MACE-MPA-0 (machine-learned potential) gives a (110) slab of Co4 Ta1 Ti5 (P4/mmm, no. 123) (6.3 Å slab) a surface energy of 1.92 J/m2.
PBEsol gives a (100) slab of Au3 Mn1 (I4/mmm, no. 139) (4.0 Å slab) a surface energy of 1.35 J/m2.
HSE06 predicts that a (100) slab of Co1 Ru1 Si2 Ti2 (Pmn2<sub>1</sub>, no. 31) (7.6 Å slab) (remark: doubtful: it includes the strain energy of another functional's geometry) has a surface energy of 2.72 J/m2.
HSE12 predicts that a (10-10) slab of Cs1 K1 Na2 Te2 (P-3m1, no. 164) (13.9 Å slab) (remark: doubtful: it includes the strain energy of another functional's geometry) has a surface energy of 0.48 J/m2.